Task: estimate the GAM result for Fr₂Se (Fm3̄m) (remark: doubtful).
Answer: mean high-frequency relative permittivity 4.024 and orientationally averaged refractive index in the long-wavelength limit 2.006

Q: What does r2SCAN give for ordered LaAl₀.₂₅Ga₀.₇₅O₃ (P1̄)?
A: The mean high-frequency relative permittivity is 4.563 and the orientationally averaged refractive index in the long-wavelength limit is 2.136.

Task: estimate the r2SCAN+D3(BJ)-ATM result for rocksalt SrPo.
Answer: mean high-frequency relative permittivity 6.148, orientationally averaged refractive index in the long-wavelength limit 2.479 and birefringence (n_e − n_o) 0.000

Task: estimate the PBEsol result for Mg4TeS3 (Amm2).
Answer: mean high-frequency relative permittivity 4.459 and orientationally averaged refractive index in the long-wavelength limit 2.112

Q: What does EV93 give for LuTlPo₂ (R3̄m) (remark: doubtful)?
A: The mean high-frequency relative permittivity is 11.07 and the orientationally averaged refractive index in the long-wavelength limit is 3.327.

Task: estimate the r2SCAN+D3(BJ)-ATM result for ScAl₃As₄S₁₆ (I4̄).
Answer: mean high-frequency relative permittivity 5.232 and orientationally averaged refractive index in the long-wavelength limit 2.287

Q: What does PBEsol give for Cs4BiSbO5 (Cm)?
A: The mean high-frequency relative permittivity is 3.503 and the orientationally averaged refractive index in the long-wavelength limit is 1.871.

Task: estimate the PBEsol result for Ba₃Sr₃Bi₂SbCl₃ (Cm) (remark: doubtful).
Answer: mean high-frequency relative permittivity 7.742 and orientationally averaged refractive index in the long-wavelength limit 2.782

Q: What does LDA give for CsRbO (R3m) (remark: doubtful)?
A: The mean high-frequency relative permittivity is 4.644 and the orientationally averaged refractive index in the long-wavelength limit is 2.155.

Q: What does PBEsol give for KNa₃OBr₂ (Immm) (remark: doubtful)?
A: The mean high-frequency relative permittivity is 2.977 and the orientationally averaged refractive index in the long-wavelength limit is 1.726.

Task: estimate the PBEsol result for K₂NaYCl₆ (R3̄).
Answer: mean high-frequency relative permittivity 2.671, orientationally averaged refractive index in the long-wavelength limit 1.634 and birefringence (n_e − n_o) 0.016

Q: What does PBEsol give for ordered Hg₀.₂₅Zn₀.₂₅Cd₀.₅S (Amm2) (remark: doubtful)?
A: The mean high-frequency relative permittivity is 7.762 and the orientationally averaged refractive index in the long-wavelength limit is 2.786.

Task: estimate the r2SCAN+D3(BJ)-ATM result for ordered Mg₁.₅Zn₀.₅GaPN₄ (P1).
Answer: mean high-frequency relative permittivity 4.517 and orientationally averaged refractive index in the long-wavelength limit 2.125

Task: estimate the PBEsol result for BaPdO₃ (P6₃mc).
Answer: mean high-frequency relative permittivity 5.745 and orientationally averaged refractive index in the long-wavelength limit 2.397

Task: estimate the N12 result for K₂H₄CdCr₂O₁₀ (P1̄).
Answer: mean high-frequency relative permittivity 2.872 and orientationally averaged refractive index in the long-wavelength limit 1.695

Q: What does PBEsol give for InAlGaP₂As (C2) (remark: doubtful)?
A: The mean high-frequency relative permittivity is 10.76 and the orientationally averaged refractive index in the long-wavelength limit is 3.280.

Q: What does EV93 give for Sr₂ZnO₂I₂ (I4/mmm)?
A: The mean high-frequency relative permittivity is 4.067, the orientationally averaged refractive index in the long-wavelength limit is 2.017 and the birefringence (n_e − n_o) is -0.043.

Task: estimate the PBEsol result for SnGeN2 (Ima2).
Answer: mean high-frequency relative permittivity 10.35 and orientationally averaged refractive index in the long-wavelength limit 3.216

Task: estimate the PBEsol+D3(BJ) result for NaAgC₂ (P4/mmm).
Answer: mean high-frequency relative permittivity 3.928 and orientationally averaged refractive index in the long-wavelength limit 1.982

Q: What does PBEsol give for ordered Cd₀.₅Zn₀.₅S (P3m1)?
A: The mean high-frequency relative permittivity is 6.192 and the orientationally averaged refractive index in the long-wavelength limit is 2.488.

Q: What does PBEsol give for elpasolite Cs₂NaLaBr₆ (Fm3̄m)?
A: The mean high-frequency relative permittivity is 3.102, the orientationally averaged refractive index in the long-wavelength limit is 1.761 and the birefringence (n_e − n_o) is 0.000.

Q: What does N12 give for TlHfSe2Cl (P21/m) (remark: doubtful)?
A: The mean high-frequency relative permittivity is 7.439 and the orientationally averaged refractive index in the long-wavelength limit is 2.728.

Q: What does PBEsol give for Cs₃Au₂I (P4/mmm)?
A: The mean high-frequency relative permittivity is 4.806 and the orientationally averaged refractive index in the long-wavelength limit is 2.192.

Task: estimate the PBEsol result for La₆MoO₁₂ (R3̄).
Answer: mean high-frequency relative permittivity 5.049 and orientationally averaged refractive index in the long-wavelength limit 2.247